DFT results

We ran rev-vdW-DF2 on Zn(C₂H₅)₂(a) → Zn(C₂H₅)(a) + C₂H₅(a) on chlorine-precovered molybdenum (110) at 8.0 Cl nm⁻² (surface cell area 1.12 nm²) (remark: the saddle has no imaginary mode on a rigid slab; the layer rearranges into a higher form than its reference, and a lower one may exist) and found that its Zn-C bond length in the transition state (breaking bond) is 3.01 Å, its net Bader charge of the adsorbate at the transition state is -0.28 e and its ZPE correction to E_a,fwd is 0.00 eV.